DFT results

formula  symmetry  system  theory  formation energy [eV atom⁻¹]  measured
La₂RuSe  R-3m  -  GGA-PBEsol  -0.89  -
Zr₄AuSnC₂  P-6m2  -  r²SCAN  -0.86  -
cubic strontium fluoride  -  initial structure: Pnma  r²SCAN  -4.26  formation enthalpy = -290.5 kcal/mol
CsRbH₂Br₄  I422  -  HSE  -1.16  -